[r2SCAN+rVV10] polar orthorhombic (Pca21) HfO2 with Ti on 12.5% of the cation sites, clamped to the polar phase's (001) plane at -2% biaxial strain, in its own lowest orientation, one quasi-random Hf28Ti4O64 cell: average Bader charge of Ti = 2.36 e, average Bader charge of Hf = 2.73 e, average Bader charge of O = -1.34 e